PBE run on PbCdSSe in P63mc finished: energy of formation = -0.49 eV per atom
PBEsol run on In3GaN3As in P3m1 finished: energy of formation = 0.09 eV per atom
r2SCAN run on GeO4Zr in Cmmm finished: energy of formation = -2.66 eV per atom
SevenNet-0 (machine-learned potential) run on ZrTi3N4 in Cmmm finished: energy of formation = -1.74 eV per atom
r2SCAN run on AsBr5Mg4 in P-62m finished: energy of formation = -1.45 eV per atom
r2SCAN run on C3NZr4 in Pm-3m (remark: doubtful: it includes the strain energy of another functional's geometry) finished: energy of formation = -1.34 eV per atom
PBEsol run on GeN4Si2 in Pm finished: energy of formation = -0.85 eV per atom
r2SCAN run on Ga2TeSe, sheet (remark: doubtful: it includes the strain energy of another functional's geometry) finished: energy of formation = -0.55 eV per atom
LDA run on ordered GeSe0.5S0.5, nanosheet finished: energy of formation = -0.19 eV per atom
r2SCAN run on cesium sodium cobalt fluoride Cs2NaCoF6 in R-3m finished: energy of formation = -2.77 eV per atom
PBEsol run on ordered Ga0.25Al0.75P0.75As0.25 in R3m (remark: doubtful: it includes the strain energy of another functional's geometry) finished: energy of formation = -0.49 eV per atom
BLYP run on ZnCdBi4O12 in Pm (remark: doubtful: it includes the strain energy of another functional's geometry) finished: energy of formation = -0.70 eV per atom
PET-MAD-S 1.6+D3(BJ) (machine-learned potential) run on ordered NbBr3.5Cl0.5 in Cm finished: energy of formation = -1.31 eV per atom
LDA run on ordered Sn0.5Ge0.5InO3 in R3 (remark: doubtful: it includes the strain energy of another functional's geometry) finished: energy of formation = -1.74 eV per atom
PET-MAD-S 1.6+D3(BJ) (machine-learned potential) run on ordered Sb2Te0.75Se0.5S1.75 in Pm finished: energy of formation = -0.28 eV per atom
LDA run on monoclinic ZrO2 in P21/c (remark: doubtful: it includes the strain energy of another functional's geometry) finished: energy of formation = -3.88 eV per atom [expt.: formation enthalpy -1097.5 kJ/mol, or -3.7915 eV/atom (baddeleyite, 298.15 K)]